First-principles data

Within r²SCAN+rVV10, WCr2PtC (space group P4/mmm, tetragonal) (+0.5% biaxial strain parallel to (001)) is found to have a mean atomic volume of 12.7 Å³ per atom.